[r2SCAN+rVV10] CoCuIn2 (space group P6/mmm), magnesium substitutional on indium (next to 6 Cu), site fraction 1/18: average DOS within approximately ±0.4 eV of the Fermi level = 0.348 states/eV per atom, spin polarization near the Fermi level = -27.06 %, net magnetic moment of the simulation cell (spin only) = 13.1 μ_B, highest spin moment of any atom = 1.639 μ_B
[DFT-LDA] Sc4InSnC2 (space group P-6m2), tantalum substitutional on scandium (site 1 of 2), site fraction 1/16: average DOS within approximately ±0.4 eV of the Fermi level = 0.505 states/eV per atom
[r2SCAN+SOC] InB3P2As2 (space group Amm2), tellurium substitutional on arsenic, site fraction 1/18: average DOS within approximately ±0.4 eV of the Fermi level = 0.116 states/eV per atom
[DFT-LDA] cobalt aluminide (space group P2_13): average DOS within approximately ±0.4 eV of the Fermi level = 0.962 states/eV per atom
[DFT-LDA] Ti2NbSi6 (space group C222): average DOS within approximately ±0.4 eV of the Fermi level = 0.336 states/eV per atom
[SG4] ZrTiSi (space group P31m), germanium substitutional on silicon (next to 6 Ti and 3 Zr), site fraction 1/9: average DOS within approximately ±0.4 eV of the Fermi level = 0.776 states/eV per atom
[DFT-LDA] VTa4NbC6 (space group P3m1): average DOS within approximately ±0.4 eV of the Fermi level = 0.362 states/eV per atom
[rVV10] La8IrPt5 (space group I-4): average DOS within approximately ±0.4 eV of the Fermi level = 0.896 states/eV per atom
[BEEF-vdW] NbMnAu2 (space group P4/mmm), neutral boron in an interstitial position, calculated in a cell of 32 atoms: average DOS within approximately ±0.4 eV of the Fermi level = 0.718 states/eV per atom, net magnetic moment of the simulation cell (spin only) = 0.000 μ_B, highest spin moment of any atom = 3.717 μ_B
[r2SCAN meta-GGA] NbCoNiAl (space group F-43m), neutral antisite aluminum on the nickel sublattice, calculated in a cell of 32 atoms (remark: doubtful): average DOS within approximately ±0.4 eV of the Fermi level = 0.607 states/eV per atom, spin polarization near the Fermi level = -27.64 %, net magnetic moment of the simulation cell (spin only) = 10.99 μ_B, highest spin moment of any atom = 1.446 μ_B
[DFT (PBEsol)] Pd2AuZn (space group P4/mmm): average DOS within approximately ±0.4 eV of the Fermi level = 0.287 states/eV per atom
[HSE06 hybrid DFT] NiIn3 (space group P4_2/mnm): average DOS within approximately ±0.4 eV of the Fermi level = 0.367 states/eV per atom